Simulation summary

DD-r²SCANH predicts that monoclinic SrZn2F6 (C2/m) has a calculated smallest direct gap of 11.02 eV.
TASK gives GaAl5P5As (Cm) (at 1 GPa) a calculated smallest direct gap of 2.724 eV.
r²SCANh predicts that scheelite lutetium niobate has a calculated smallest direct gap of 5.316 eV.
DFT-HSE06 predicts that trigonal YAgSe2 (P3m1) has a calculated smallest direct gap of 2.644 eV.
DFT-PBEsol gives orthorhombic Sc3GaN4 (Cmmm) (in the Sc3InN4 lattice) a calculated smallest direct gap of 0.515 eV.
GW (G0W0@HSE06) predicts that orthorhombic Ga3AlP2Sb2 (Cmm2) (uniaxial [001] strain of +4.5%) has a calculated smallest direct gap of 0.988 eV.
DFT-HSE06 gives monoclinic AgCdInSe3 (Cm) a calculated smallest direct gap of 0.752 eV.
PBEsol+D3 predicts that monoclinic SnZn3Se2STe (Cm) has a calculated smallest direct gap of 1.433 eV.
evGW0@r²SCAN gives triclinic CuAgAl2S2Se2 (P1) a calculated smallest direct gap of 2.381 eV.
TASK gives tetragonal lead titanate (P4mm) a calculated smallest direct gap of 3.370 eV.
DSH gives trigonal InAl2N3 (P3m1) a calculated smallest direct gap of 2.674 eV.
RS-DDH gives tetragonal GaAl4N5 (I-4) (under an applied pressure of 2.5 GPa) a calculated smallest direct gap of 5.368 eV.
DFT-HSE06 predicts that rhombohedral Rb4ZnAs2 (R-3m) has a calculated smallest direct gap of 1.354 eV.
mBJ gives tetragonal CuInGeS4 (I-4) ((100) in-plane biaxial strain of +3%) a calculated smallest direct gap of 1.575 eV.
DFT-PBEsol gives hexagonal MgHgI2 (P6_3/mmc) a calculated smallest direct gap of 2.929 eV.
B3LYP+SOC predicts that rhombohedral Na2SrSnCl6 (R3) has a calculated smallest direct gap of 5.072 eV, a shear modulus (Hill average) of 8.63 GPa, a Young's modulus (Hill average) of 22.73 GPa, an elastic constant C11 of 32.26 GPa, an elastic constant C12 of 16.48 GPa and an elastic constant C13 of 15.27 GPa.
DFT-HSE06 predicts that Ba2CaB2O6 (R-3m) has a calculated smallest direct gap of 6.024 eV.
DFT-r2SCAN gives orthorhombic Sr5Se4Te (Immm) a calculated smallest direct gap of 2.578 eV.
DFT-HSE06 gives monoclinic Zn4TaPN6 (Cm) (in the Zn4AsPN6 lattice) a calculated smallest direct gap of 3.964 eV.
DFT-HSE06 gives cubic SnTiF6 (Fm-3m) (in the SnHfF6 lattice) a calculated smallest direct gap of 4.910 eV.
DFT (LDA) predicts that Rb3Ag3Sb2 (R-3m) has a calculated smallest direct gap of 1.304 eV.
PBEsol+U gives TiGeO4 (Cmmm) (-1.5% uniaxial strain along [001]) a calculated smallest direct gap of 1.552 eV.
r²SCAN+D3(BJ) predicts that trigonal Hf3S3SeTe2 (P31m) (applied [11-20]–[0001] shear of +1.12%) has a calculated smallest direct gap of 1.226 eV.
evGW@r²SCAN predicts that InAl4P5 (Imm2) (+6.75% shear strain between [100] and [001]) has a calculated smallest direct gap of 2.242 eV.